{"formula": "rhombohedral Ca2Rh3As", "sg": "R-3m", "xc": "HSE12s", "cell volume per atom [Å3/atom]": 17.3}